We ran r2SCAN molecular dynamics on the recoil ejection of HfCl from the surface of amorphous HfO2 with 6.7 OH per nm², then with OH replaced by Cl at 5.0 per nm² (kick along the outward normal to the group HfCl as a whole, which has 3 Hf-O and 2 Hf-Cl bonds to the surface and whose Hf lies 2.36 Å below the highest atom, 1.19 nm² cell at 0 K) (remark: not checked against measurements; may be off, as the trajectory didn't conserve energy well; a learned potential made the glass) and found that its estimated outward kinetic energy of the ejected HfClO(OH) after a recoil of 13.25 eV is 0.42 eV.
We ran BEEF-vdW on rescaled rev-vdW-DF2 geometries on outward diffusion of O at the Si/Ti-terminated C54-TiSi2(131) surface (axes a < b < c, 1.4 O atoms/nm², from its most stable site 2.15 to 4.3 Å deep to that up to 2.15 Å deep) (remark: not checked against measurements; a lower route may have been missed; not the effective barrier, as the route passes a lower minimum that would trap the atom) and found that its transition-state energy relative to the initial state, excluding zero-point energy is 0.37 eV.
When a Si vacancy near the SiO2/4H-SiC(11-20) interface (0.7 Å into the 4H-SiC from interface 1, at a site bonded to 3 C + 1 O) is calculated with HSE06 (remark: one site in one model), the total spin magnetization in charge state -3 is 1 Bohr magnetons, the minimum cross-vacancy O-C distance, q = -3 is 2.58 angstrom and the largest Hirshfeld atomic magnetic moment, on C, in charge state -3 is 0.59 Bohr magnetons.
We ran PBEsol on Ru substituting for Si at the coincidence interface of tetragonal MoSi2(110) with Si-terminated 3C-SiC(111) (one solute atom per 0.71 nm², matched at 4:9 surface cells, rotated by 0.1°, SiC strained by -2% and -2.3%) (remark: the same calculation in r2SCAN missed its lab check; an idealized interface, with no sites tried inside the SiC; includes a transfer of charge that parted faces wouldn't have) and found that its change in Griffith work of interfacial separation per solute atom (Rice-Wang, negative if embrittling), solute on the SiC fracture surface is 1.04 eV.
When the removal of one surface atom as InCl3(g) on initially bare a-InGaZnO4 after replacement of 6.0 O/nm² with Cl (2 Cl per O replaced) (1.16 nm² cell) is calculated with rev-vdW-DF2//r2SCAN+rVV10 (remark: not checked against measurements; a rebuilt layer, which a real surface needn't reach; an upper bound; one patch of a glass that a learned potential made), the energy required for removal at the least strongly held site found, any ligands being taken from the surface is 0.77 eV.
We ran rev-vdW-DF2 on the band of the antisymmetric C-H stretch of CH3 bonded to N (mixed with the C-H stretch of CH3 bonded to N; the 2nd highest in wavenumber of 3 such; 9 modes per cell) at the reacting site after the step Ti(NMe2)4 → Ti(NMe2)3* + NMe2* on bare Ir(111) (1.0 nm² cell) (remark: not checked against measurements; the product may have lower forms) and found that its infrared intensity per cell for polarization perpendicular to the surface is 50 km/mol.
We ran r2SCAN molecular dynamics on a recoiling O atom in SiO2 (α-quartz structure, bonded to 2 Si, 180-atom cell at 0 K, kicked about 3° off [10-10], 28° from pointing at a bonded neighbour, on a line that passes 0.8 Å from the Si atom 1.4 Å ahead, one trajectory after a recoil of 35.7 eV) and found that its kinetic energy of the primary knock-on atom at 2.71 fs is 26.40 eV, its kinetic energy of the primary knock-on atom at 3.83 fs is 18.80 eV, its kinetic energy of the primary knock-on atom at 5.74 fs is 16.17 eV, its kinetic energy of the primary knock-on atom at 8.84 fs is 16.31 eV, its kinetic energy of the primary knock-on atom at 12.82 fs is 11.90 eV and its kinetic energy of the primary knock-on atom at 18.37 fs is 7.92 eV.
We ran PBEsol on HSE06 geometries on a Pt atom occupying a Si lattice site in zinc-blende Si0.5Ge0.5 (an ordered alloy, charge +1, spin 1/2, about C3v symmetry, nucleus: Ge with 3 Si at 2.39 to 2.40 Å and 1 Pt at 2.42 Å, 2.42 Å from the atom with the most spin) (remark: sensitive to the k-mesh; the isotropic part lacks core polarization) and found that its ⁷³Ge Fermi contact hyperfine interaction is -23.0 MHz and its anisotropic ⁷³Ge hyperfine coupling constant b (A∥ = a + 2b) is -8.69 MHz.
When the sublimation of solid VF5 to gaseous VF5 (chain structure, space group Pnma, 8 formula units per primitive cell) is calculated with r2SCAN+rVV10//rev-vdW-DF2 (remark: the same calculation in rev-vdW-DF2 missed its lab check on differences between like compounds), the ΔH_sub(298 K) is 60.9 kJ mol⁻¹.
When an O atom (bonded to 3 Ga at 1.86 to 2.00 Å) in non-crystalline In-Ga oxide of metal composition In:Ga = 1:2 (defect-free, quenched sample 5) is calculated with r2SCAN with semicore states (remark: such values missed their lab check; a learned potential made the glass), the ¹⁷O quadrupole coupling constant (C_Q) is 4.15 MHz.
When the gas-phase reaction AlMeCl2(CO) → AlMeCl2 + CO is calculated with ωB97M-V//PBE0-D3(BJ) (remark: this method missed its lab check), the Gibbs energy change on reaction at 298 K and 1 bar is -8 kJ mol⁻¹ and the Gibbs energy change on reaction at 500 K and 1 bar is -38 kJ mol⁻¹.
When a W atom occupying a Ga lattice site in zinc-blende gallium(III) phosphide (charge +1, spin 1, about Td symmetry, nucleus: Ga with 4 P at 2.35 to 2.40 Å, 3.89 Å from the atom with the most spin, mean of 12 alike) is calculated with r2SCAN on HSE06 geometries, the N↑ − N↓ in the atom's Voronoi cell is 0.026 electrons.
We ran LAK on r2SCAN geometries on an O atom (bonded to 3 In at 2.11 to 2.13 Å) in non-crystalline In-Zn oxide of metal composition In:Zn = 1:1 (defect-free, quenched sample 5) (remark: such values missed their lab check; a learned potential made the glass) and found that its ¹⁷O quadrupole coupling constant (C_Q) is 3.26 MHz.
When the reaction HfF4(g) + 3 SiCl4(g) + 6 H2(g) → HfSi(s) + 2 SiF2(g) + 12 HCl(g) is calculated with rev-vdW-DF2 (remark: this method missed its lab check, putting depositions too far uphill), the reaction energy without zero-point or thermal corrections is 11.84 eV, the ΔG_rxn (200 °C, each gas at 1 bar) is 8.56 eV, the ΔG_rxn (300 °C, each gas at 1 bar) is 7.88 eV and the ΔG_rxn (400 °C, each gas at 1 bar) is 7.22 eV.
When the gas-phase ligand exchange WH3Br2 + BH3 → WH4Br + BH2Br is calculated with PBE0-D3(BJ)//ωB97X-D3(BJ) (remark: not checked against measurements; strong spin-orbit coupling is left out), the enthalpy of reaction at 298 K is 66.8 kJ mol⁻¹.
We ran rev-vdW-DF2 on the reaction SiCl4* → SiCl3* + Cl* on Co/Si-terminated CoSi(100) precovered with 1.9 (EtCp) per nm² (1.56 nm² cell) (remark: this method missed its lab check on clean surfaces' barriers; any barrier to entering the layer is left out; DFT didn't follow the whole path) and found that its apparent activation energy relative to the gas-phase reactant is -0.12 eV.
When an isolated Cu adatom on Rh(111) covered with 0.25 ML of O is calculated with RPBE (remark: not checked against measurements; the added element's arrangement is assumed), the lowest hopping diffusion barrier is 0.414 eV.
When a regular N atom near the interface of Si3N4 on Si(001) (0.1 Å into the Si from interface 1, total charge +1, reaction: H in a bond of the channel → H on the interface's N) is calculated with HISS (remark: one path at one site in one model; the products have a lower arrangement; not checked against measurements), the energy of the transition state relative to the final state is 1.44 eV and the total-energy change from initial to final state is -0.13 eV.
We ran DD-PBE0 on HSE06 geometries on a N vacancy complexed with an In atom occupying a Ga lattice site in hexagonal gallium(III) nitride (charge 0, spin 1/2, about Cs symmetry, nucleus: Ga with 4 N at 1.93 to 1.95 Å, 3.14 Å from the atom with the most spin) (remark: the isotropic part lacks core polarization) and found that its Fermi contact term for ⁶⁹Ga is 75.6 MHz and its axial hyperfine coupling constant b of ⁶⁹Ga (with A∥ = a + 2b) is 4.95 MHz.
When Se on Si's site next to interstitial Ni in diamond cubic Si (Fd-3m) (charge +1, spin 1/2, about Cs symmetry, nucleus: Si with 4 Si at 2.35 to 2.36 Å, 7.89 Å from the atom with the most spin, mean of 2 alike) is calculated with PBEsol on HSE06 geometries (remark: probably depends on the cell's size; the isotropic part lacks core polarization), the ²⁹Si isotropic hyperfine coupling constant is -9.53 MHz and the anisotropic ²⁹Si hyperfine constant b (A∥ = a + 2b) is -0.75 MHz.
When the reactant complex of the gas-phase ligand exchange BCl3 + Si(CH3)3(N(CH3)2) → BCl2N(CH3)2 + SiCl(CH3)3 (singlet) is calculated with r2SCAN-D4//ωB97X-D3(BJ) (remark: not checked against measurements), the enthalpy relative to the separated reactants at 298 K is -99.0 kJ mol⁻¹.
When ZnO (space group P6_3mc) doped with 8.8×10²⁰ cm⁻³ of Ce replacing 2.08% of the Zn atoms (periodic array of neutral dopants, at the undoped r2SCAN lattice, site symmetry m, no spin-orbit coupling) is calculated with LAK on r2SCAN geometries (remark: not checked against measurements; another form is close in energy, and other methods may prefer it; the relaxation didn't fully converge), the height of the Fermi level above the conduction band bottom for rigid-band doping of the pure crystal to the same free-electron density is 1.024 eV and the density of states at the Fermi energy for a rigid-band model of the pristine host with equal electron density is 1.7e+21 per eV per cm³.
We ran r2SCAN on HSE06 geometries on a S atom occupying an O lattice site complexed with an In atom occupying a Ga lattice site in monoclinic gallium(III) oxide (charge +1, spin 1/2, on the O site with 3 Ga at a mean 1.91 Å and the Ga site with 6 O at a mean 2.00 Å, about C1 symmetry, nucleus: In with 5 O at 2.06 to 2.18 Å and 1 S at 2.53 Å, part of the defect, 2.53 Å from the atom with the most spin) (remark: this charge is never the stable one; the isotropic part lacks core polarization) and found that its isotropic hyperfine coupling constant a_iso for ¹¹⁵In is 36.2 MHz and its b(¹¹⁵In) (A∥ = a + 2b) is 21.1 MHz.
When a hydroxyl's O at interstitial H (charge +1) in In-Ga-Zn oxide (amorphous, 2:2:1 metal atomic ratio) is calculated with r2SCAN with half a core hole (remark: such values missed their lab check; a learned potential made the glass; some sites include a lasting rearrangement of the glass), the shift in the O K-edge absorption threshold from that of the same atom with no defect, average of 33 sites is 1.97 eV, the shift in the O K-edge onset energy relative to the same atom in the defect-free structure, lowest value among 33 sites is 1.13 eV, the edge-onset shift ΔE in the O K-edge absorption spectrum versus the same atom in the defect-free host, highest of 33 sites is 2.91 eV, the site-to-site variation in the shift of the oxygen K-edge onset (1σ, 33 sites) is 0.46 eV and the site-matched ΔE_0 of the O K edge onset relative to the pristine host, averaged over 3 sites bonded to 2 Ga is 2.18 eV.
We ran HSE06 ΔSCF on r2SCAN geometries on a La vacancy complexed with a F atom occupying an O lattice site in rhombohedral perovskite LAO (charge -2, atom: F with 2 Al at 1.98 Å and 3 La at 2.70 to 2.93 Å, part of the defect) (remark: such values missed their lab check, which had only other elements) and found that its F 1s BE shift referenced to the fluorine-on-oxygen defect with charge +1 is -0.78 eV.
We ran PBEsol on rescaled r2SCAN geometries on the V_Si–C complex in cubic Mo3Si (trimolybdenum silicide) (Pm-3n) (remark: not checked against measurements) and found that its base-10 logarithm of the number of vacancies per host atom needed to bind half of the carbon atoms at 100 °C is -39.4, its base-10 logarithm of the number of vacancies per host atom needed to bind half of the carbon atoms at 400 °C is -22.5 and its base-10 logarithm of the number of vacancies per host atom needed to bind half of the carbon atoms at 800 °C is -14.6.
We ran r2SCAN+rVV10 on rescaled rev-vdW-DF2 geometries on one Zn atom filling a single Si vacancy 3.3 Å beneath the Ni/Si-terminated (010) facet of NiSi (axes b < a < c) (remark: the same calculation in rev-vdW-DF2 missed its lab check on pure metals) and found that its energy to replace one silicon atom with zinc using the elemental solids as reservoirs is 0.63 eV and its energy change on moving the impurity to this site from an equivalent site 5.0 Å below the surface is -0.07 eV.
When SiH3CH3* → SiH2CH3* + H* over Si-terminated tetragonal MoSi2(112) in the presence of 1.8 C6H6 per nm² (1.65 nm² cell) is calculated with harmonic transition-state theory on r2SCAN+rVV10//rev-vdW-DF2 (remark: the same calculation in rev-vdW-DF2 missed its lab check on clean surfaces' barriers; an adsorbed state may be short-lived), the log10 of the reverse reaction rate per site in s⁻¹ at unit coverages and 300 °C is 2.2.
We ran PBEsol + Kubo-Greenwood on random substitution of tungsten by copper in cubic W (tungsten) (Im-3m) (12.0 per 100 lattice sites, atoms at rest, averaged over directions) (remark: spin-orbit coupling, which is left out, would probably raise it) and found that its ρ_res is 67.6 uOhm cm and its residual resistivity per unit defect concentration is 5.6 μΩ cm per % of sites.
When a Sc atom occupying a Si lattice site complexed with a F atom occupying a C lattice site in 4H-silicon carbide (P63mc) (4H polytype, charge +1, spin 1/2, on the hexagonal site of C and the quasi-cubic site of Si, about Cs symmetry, nucleus: Si with 3 C at 1.85 to 1.86 Å, with the most spin) is calculated with DD-PBE0 on HSE06 geometries, the N↑ − N↓ in the atom's Voronoi cell is 0.419 electrons.
When migration of the Rh interstitial in cubic Ta (tantalum metal) (Im-3m) is calculated with r²SCAN, the Bader charge on Rh in the most stable configuration is -1.60 e, the local magnetic moment on Rh in the most stable configuration is 0 Bohr magnetons, the defect relaxation volume in the ground state is 22.6 Å3 and the minimum Rh-Ta distance in the ground state is 2.30 angstrom.
We ran r2SCAN on HSE06 geometries on a W atom occupying a Hf lattice site complexed with a La atom occupying a Zr lattice site in ordered Hf0.5Zr0.5O2 (Pc) (polar orthorhombic phase, Hf and Zr in alternate (001) planes, charge 0, spin 1/2, about C1 symmetry, nucleus: W with 7 O at 1.85 to 2.28 Å, part of the defect and with the most spin) and found that its N↑ − N↓ in the atom's Voronoi cell is 0.734 electrons.